{"formula": "Al2 Co2 Cu1 Hf1 Ir2", "sg": "P-4m2", "case": "(001)-plane biaxial strain: -1.5%", "xc": "vdW-DF3-opt2", "density of states N(E) averaged over approximately E_F ± 0.2 eV [states/eV per atom]": 0.406}
{"formula": "Hf1 S2 Se4 W2", "sg": "P3m1", "xc": "DFT-LDA", "density of states N(E) averaged over approximately E_F ± 0.2 eV [states/eV per atom]": 0.140}